{"formula": "16-formula-unit wurtzite CaO supercell with 2 Zn_Ca", "case": "single quasi-random supercell, zero stress", "xc": "PBEsol", "remark": "not checked against measurements; the wurtzite cell's phonons weren't tested", "energy relative to the rock-salt phase [meV per formula unit]": 130.5}
{"formula": "16-formula-unit wurtzite CaO supercell with 1 Zn_Ca", "case": "fully relaxed", "xc": "LDA", "remark": "not checked against measurements; the wurtzite cell's phonons weren't tested", "energy relative to the rock-salt phase [meV per formula unit]": 198.1}